With GGA-PBEsol, we obtain for the Al₃PdIr₂Zr₃ (101̄0) surface (space group No. 189) (slab thickness = 18.5 Å) a calculated band gap of 0.00 eV.